Simulation summary

- Ta2CSi (Pmmn), at 3 GPa: DFT (LDA) theoretical band gap 0.00 eV
- YGa2AlN4 (Pm), +0.8% biaxial strain in the (001) plane: HSE06@PBE theoretical band gap 2.50 eV